First-principles data

Task: estimate the PET-OMat-S (machine-learned potential) result for Hf$_2$N$_4$VZr [Pmmm] (at the lattice parameters of Hf$_2$ZrTiN$_4$).
Answer: bulk modulus B 233 GPa

Q: What does DFT-r2SCAN give for Ir$_4$Nb$_3$Ru$_5$ [Pmmm]?
A: The bulk modulus B is 311 GPa.

Task: estimate the PET-OMat-S (machine-learned potential) result for Bi$_2$CeNi$_2$Sc [P$\bar{4}$m2].
Answer: bulk modulus B 80 GPa

Q: What does DFT-PBEsol give for TaSi5C6 [P-4m2]?
A: The bulk modulus B is 216 GPa.